Calculated properties

1. Pbcn Hf0.5Zr0.5O2 (011) slab in vacuum (8 cation layers), indexed on a 4.9 × 5.7 × 5.2 Å cell, Hf and Zr in alternate planes, with 3 H2O taken up on each face per 38 Å² cell: r2SCAN+rVV10 (remark: not checked against measurements; sensitive to the arrangement of H) average net cation charge from Bader analysis in cation layer 7, counted from the termination with the higher vacuum level 2.67 e, average net cation charge from Bader analysis in cation layer 8, counted from the termination with the higher vacuum level 2.69 e